DFT results

crystal & symmetry & system & functional & remark & result \\
\hline
Li$_2$O & P4$_2$/mnm & -3.6% biaxial strain in the (110) plane & DFT-r2SCAN & - & E$_{strained}$ − E$_{unstrained}$ 17.34 meV/atom; avg. in-plane stress (+ = tension) -8.921 GPa \\
MgSnTa$_2$ & P4/mmm & - & HSE12s & - & electronic density of states near the Fermi level (within about 0.2 eV) 0.346 states/eV per atom; average Fermi velocity 5.546 10⁵ m/s \\
Cu$_2$GaS$_4$Sc & I-42m & - & DFT-r2SCAN & - & E$_{form}$ -1.04 eV atom⁻¹ \\
ω-Ti & - & +1.5% uniaxial strain along [0001], other dimensions held & MEAM (force field) & without LO-TO splitting & top zone-centre optical mode 252 cm^-1 \\